Simulation summary

[DD-r²SCAN] B1 magnesium monoxide, vacancy on the magnesium sublattice (VMg), net spin 4 μB at charge +2 and 3 μB at charge +1 (remark: the spin is unsure): ε(+2/+1) − E_v = 1.12 eV, E_c − ε(+2/+1) = 7.51 eV
[r²SCAN] low quartz (silicon(IV) oxide), substitutional sulfur on the oxygen site paired with substitutional tin on the silicon site (SO–SnSi), net spin 0 μB at charge +2 and 1 μB at charge +1, in a metastable form at charge +2 (remark: it has rearranged away from the named sites; one charge is never the lowest (negative U); one charge would lose its carrier to a band): mass-weighted atomic displacement between the relaxed +2 and +1 charge states = 14.45 amu^½ Å, maximum ionic displacement between the +2 and +1 charge states = 1.03 Å
[HSE06] m-zirconium(IV) oxide, substitutional germanium on the zirconium site paired with substitutional hafnium on the zirconium site (GeZr–HfZr), charge -1, spin 1/2, about C1 symmetry, nucleus: Ge with 3 O at 1.84 to 1.87 Å, part of the defect and with the most spin (remark: this charge is never the stable one; the isotropic part lacks core polarization): isotropic hyperfine coupling A_iso of the ⁷³Ge nucleus = -1074 MHz, ⁷³Ge dipolar hyperfine constant T (A∥ = a_iso + 2T) = -15.7 MHz
[r²SCAN+rVV10] a single Ag adatom at a close-packed step of Ta(110) (remark: this method missed its lab check on barriers; the slab's magnetism may be an artefact): hopping activation energy along the base of the step = 0.313 eV